Simulation summary

| crystal | space group | functional | formation energy [eV per atom] | observed |
|---|---|---|---|---|
| NaTiVO4 | P21 | r2SCAN+U | -2.74 | - |
| MnCuGa4 | P42/mmc | r2SCAN | -0.12 | - |
| KLiSi2O5 | P21 | r2SCAN+rVV10 | -2.84 | - |
| SnBr2 | Fm-3m | vdW-DF-cx | -0.70 | SnBr2 (Pnma): formation enthalpy = -63.6 kcal/mol (single crystal, 298 K) |